Computed values

r2SCAN gives Ca2Nd2FeNb3O14 in No. 13 (remark: 4f moments left out) a net spin moment of 0.0 μB per atom.
r2SCAN predicts that CaZr3O in No. 63 (remark: the magnetic order is undecided) has a net spin moment of 0.1 μB per atom.